Computed values

[r2SCAN+rVV10] non-polar orthorhombic (Pbcn) Hf0.5Zr0.5O2 with N on 1.56% of the anion sites and F on 1.56% of the anion sites, fully relaxed, single Hf16Zr16O62NF SQS: average Bader charge of Hf = 2.73 e, average Bader charge of Zr = 2.70 e, average Bader charge of O = -1.36 e, average Bader charge of N = -1.71 e, average Bader charge of F = -0.83 e
[r2SCAN+rVV10] pristine copper (111) substrate, surface Cu atom (bonded to 9 Cu, and to F of the adsorbate; level with the adsorbate-free surface's top heavy atom; one of 5 alike) beside intact adsorbed SnF4, adsorbed at an areal density of 1.14/nm² (remark: partly dissociated, with a bond stretched by over 18%): min. Cu-Cu bond distance = 2.47 Å, length of the longest copper–copper bond = 2.57 Å, Cu(surface)-F(adsorbate) bond distance = 2.15 Å
[r2SCAN with HSE06 band edges] HfO4Zr [P-1], substitutional Ga on the Hf site (Ga_{Hf}), ordered alloy, at the chemical-potential limit that minimizes the defect formation energy, μ_Ga = -3.57 eV and μ_Hf = -9.21 eV referenced to the elements (remark: not checked against measurements): formation energy E_f of the defect with charge +1 for a Fermi level at the top of the valence band = 1.56 eV
[r2SCAN+rVV10//rev-vdW-DF2] CH3CH2OH(ads) → CH2CH2OH(ads) + H(ads) on Mo(110) at a CH2CHCH2 precoverage of 2.7 nm⁻², surface cell area 1.12 nm² (remark: not checked against measurements): ΔE_r (each adsorbed species calculated separately) = -0.51 eV